r2SCAN gives Al substituting for Sn (site 1 of 3) in Sn3Si5 [R3m] (1 in 12) a substitution energy E_sub of 0.21 eV.
SevenNet-0 (machine-learned potential) predicts that manganese incorporated on the ruthenium sublattice in RuB2 [Pmmn] (1 in 8) has a substitution energy E_sub of 0.36 eV.
PBE predicts that Ga substituting for Pb in tetragonal PbTiO3 [P4mm] (1 in 6) (remark: doubtful: it includes the strain energy of another functional's geometry) has a substitution energy E_sub of 0.55 eV.
PBEsol predicts that lead incorporated on the aluminum sublattice (next to 1 As and 3 P) in Al3P2As [Imm2] (1 in 15) (remark: doubtful: it includes the strain energy of another functional's geometry) has a substitution energy E_sub of 2.27 eV.
MS2 predicts that chlorine incorporated on the oxygen sublattice (site 2 of 2) in GaAlO3 [R3] (1 in 24) (remark: doubtful: it includes the strain energy of another functional's geometry) has a substitution energy E_sub of 6.05 eV.
PBE+D3(BJ) predicts that tin incorporated on the aluminum sublattice in GaAlAs2 [P-4m2] (under +2% of biaxial strain in the (001) plane, 1 in 8) has a substitution energy E_sub of 1.52 eV.
r2SCAN predicts that chlorine incorporated on the selenium sublattice (next to 3 Cd and 1 Mn) in CdMnSe2 [Cm] (1 in 16) has a substitution energy E_sub of 0.82 eV.
PBEsol predicts that Ru substituting for Mo (site 2 of 2) in WMo3N4 [P-3m1] (1 in 12) has a substitution energy E_sub of 1.98 eV.
MACE-MPA-0 (machine-learned potential) gives Sn substituting for Zr in TiZrCN [R3m] (1 in 7) a substitution energy E_sub of 5.13 eV.
PBEsol+D3 predicts that mercury incorporated on the indium sublattice in a sheet of InGaSe2 (1 in 8) (remark: doubtful: it includes the strain energy of another functional's geometry) has a substitution energy E_sub of 1.33 eV.
r2SCAN+rVV10 predicts that niobium incorporated on the tantalum sublattice in TaMoS2Se2 [P-6m2] (1 in 4) (remark: doubtful: it includes the strain energy of another functional's geometry) has a substitution energy E_sub of -0.11 eV.
AM05 gives magnesium incorporated on the aluminum sublattice in chalcopyrite CuAlTe2 (1 in 8) (remark: doubtful: it includes the strain energy of another functional's geometry) a substitution energy E_sub of -0.26 eV.
BLYP predicts that magnesium at a substitutional site in hcp Li [P63/mmc] (1 in 48) has a substitution energy E_sub of -0.21 eV.
r2SCAN predicts that chlorine incorporated on the carbon sublattice in Zr2CS MAX phase [P63/mmc] (1 in 8) has a substitution energy E_sub of 2.47 eV.
PBEsol gives selenium incorporated on the chlorine sublattice in rock-salt CsCl (1 in 16) a substitution energy E_sub of 3.45 eV.
BLYP gives magnesium incorporated on the gallium sublattice (next to 1 As and 3 P) in InGa2PAs2 [P3m1] (1 in 8) (remark: doubtful: it includes the strain energy of another functional's geometry) a substitution energy E_sub of -0.35 eV.
LDA predicts that aluminum incorporated on the germanium sublattice (site 3 of 7) in Ge7Si [R3m] (1 in 28) (remark: doubtful: it includes the strain energy of another functional's geometry) has a substitution energy E_sub of 0.33 eV.
PET-OMat-S (machine-learned potential) gives phosphorus incorporated on the sulfur sublattice (next to 1 Hf and 2 Pt) in HfPtS2Te2 [Pm] (1 in 8) (remark: doubtful: it includes the strain energy of another functional's geometry) a substitution energy E_sub of 0.93 eV.
PET-OMat-S (machine-learned potential) gives indium incorporated on the silicon sublattice in tetragonal WSi2 (1 in 18) a substitution energy E_sub of 2.50 eV.
optB88-vdW predicts that iodine incorporated on the sulfur sublattice (site 4 of 9) in Hf3Zr2S9Se [Cm] (1 in 18) (remark: doubtful: it includes the strain energy of another functional's geometry) has a substitution energy E_sub of 1.01 eV.
PBE+D3(BJ) predicts that antimony incorporated on the selenium sublattice in β-AuSe (1 in 18) has a substitution energy E_sub of 0.21 eV.
LDA predicts that phosphorus incorporated on the selenium sublattice (next to 3 Pt) in TaPtSe4 [P-3m1] (1 in 16) (remark: doubtful: it includes the strain energy of another functional's geometry) has a substitution energy E_sub of 0.44 eV.
r2SCAN gives lithium incorporated on the silver sublattice in Mg2PdAg [P4/mmm] (1 in 8) a substitution energy E_sub of 0.12 eV.
PET-OMat-S (machine-learned potential) gives copper incorporated on the aluminum sublattice in Al3Ir [P63/mmc] (1 in 36) a substitution energy E_sub of -0.35 eV.
PBEsol predicts that palladium incorporated on the copper sublattice in MgCu4Sn [F-43m] (1 in 16) has a substitution energy E_sub of -0.46 eV.
PBE gives antimony incorporated on the tin sublattice in CaSnF6 [R-3] (1 in 4) (remark: doubtful) a substitution energy E_sub of 1.67 eV.
PET-OMat-S (machine-learned potential) predicts that silicon incorporated on the aluminum sublattice (next to 9 Al and 3 Mo) in NbMoAl10 [R-3] (1 in 40) has a substitution energy E_sub of 0.38 eV.
PBEsol gives Rb substituting for K in cubic K2SiF6 [Fm-3m] (1 in 8) (remark: doubtful: it includes the strain energy of another functional's geometry) a substitution energy E_sub of 0.01 eV.
PBE gives germanium incorporated on the gallium sublattice in ScInGa2O6 [P-3m1] (1 in 6) (remark: doubtful: it includes the strain energy of another functional's geometry) a substitution energy E_sub of 1.83 eV.
PBEsol predicts that antimony incorporated on the selenium sublattice in Pb4S3Se [Pmmm] (1 in 4) (remark: doubtful) has a substitution energy E_sub of 1.84 eV.
r2SCAN predicts that aluminum incorporated on the germanium sublattice in GeSb2Se4 [R3m] (1 in 4) (remark: doubtful: it includes the strain energy of another functional's geometry) has a substitution energy E_sub of -0.73 eV.
r2SCAN gives niobium at a substitutional site in hcp In (1 in 36) (remark: doubtful: it includes the strain energy of another functional's geometry) a substitution energy E_sub of 1.30 eV.